DFT results

Within DFT-r2SCAN, Na2S3 (space group C2/c) is found to have an electrons per atom (filled shells, S 3p) of 4.6 and a band centre from the valence band top (filled shells, S 3p) of -3.38 eV.
Within DFT-r2SCAN, CaScAg4 (space group Cmmm) is found to have a plasma frequency of 4.47 eV, a rms Fermi velocity of 5.38 ×10⁵ m/s, a resistivity times mean free path of 14.4 ×10⁻¹⁶ Ω m², a lowest plasma frequency of 4.26 eV, a highest plasma frequency of 4.81 eV and a resistivity times mean free path along best axis of 13.0 ×10⁻¹⁶ Ω m².
AcAl2AmO6 (space group P42/ncm) was studied in DFT-r2SCAN, where its mean Bader charge (Al) equals 2.59 e, its mean Bader charge (Ac) equals 2.27 e, its mean Bader charge (Am) equals 2.08 e and its mean Bader charge (O) equals -1.59 e.
CaIn2I4 (space group C2/m) was studied in r2SCAN+rVV10 shifted to the HSE06 gap, where its refractive index at long wavelengths equals 2.34, its electronic permittivity equals 5.48, its refractive index at 589 nm equals 2.54, its birefringence at long wavelengths equals 0.162, its birefringence at 589 nm equals 0.290 and its Abbe number equals 7.9.
Cu3NbTeSe3 (space group R3m) was studied in GW (G₀W₀@r2SCAN), where its quasiparticle weight at valence top equals 0.73 and its quasiparticle weight at conduction bottom equals 0.74.
Tl2DyBiS4 (space group P2/m) was studied in r2SCAN+rVV10, where its volume equals 26 Å³/atom.
YSb3Se6 (space group P2_1/m) was studied in r2SCAN+rVV10, where its mean Bader basin volume (Y) equals 15.2 Å³, its mean Bader basin volume (Sb) equals 25.1 Å³ and its mean Bader basin volume (Se) equals 31.1 Å³.
CaSnVO5 (space group C2/c) was studied in DFT-HSE06, where its calculated least direct gap equals 2.92 eV and its calculated band gap with spin-orbit coupling equals 2.84 eV.